First-principles data

Task: estimate the MACE-MPA-0 (machine-learned potential) result for MgZn5O6 (Cm).
Answer: lowest zone-center optical phonon frequency (negative if imaginary) 92.40 1/cm

Task: estimate the PBE+D3(BJ) result for WSe3 (P4/ncc) ((001) biaxial strain, ε = -2%).
Answer: strain perpendicular to the (001) plane 2.922 %

Q: What does r2SCAN give for InAlPAs (Pm) (under uniaxial strain of +3% in the [010] direction, other dimensions fixed)?
A: The calculated minimum direct energy gap is 1.339 eV.

Q: What does optB88-vdW give for AlNbO4 (P-4m2) (at 8 GPa) (remark: doubtful)?
A: The harmonic mean of the directional hole effective masses is 1.087 m_e.

Q: What does EAM (force field) give for AgAu2 (Immm) ((001) biaxial strain, ε = -4.5%)?
A: The strain energy per atom is 37.99 meV per atom and the average in-plane stress (tensile positive) is -7.286 GPa.

Q: What does PBEsol give for Sc5GaN6 (C2/m)?
A: The Debye temperature from elastic wave velocities is 813.2 K.

Q: What does PBEsol give for Sc5Ga2N7 (C2/m)?
A: The electron effective mass m* is 0.32 m_e.

Task: estimate the r²SCAN+rVV10 result for Ga4N3Sb (P3m1) (remark: doubtful: it includes the strain energy of another functional's geometry).
Answer: ΔHf -0.41 eV per atom